According to revPBE, the (11-20) surface plane of Al2NP in P3m1, #156 (slab thickness = 7.0 Å) has a CBM depth below vacuum of 3.64 eV.
At the GGA-PBEsol level, the (100) surface plane of indium aluminum phosphide (InAl2P3) in Imm2, #44 (slab thickness = 4.0 Å) shows a CBM depth below vacuum of 3.78 eV.